DFT results

Task: estimate the rVV10 result for a two-dimensional crystal of InSbSTe₂ (space group Pm) (1 layer).
Answer: cleavage energy 0.41 J m-2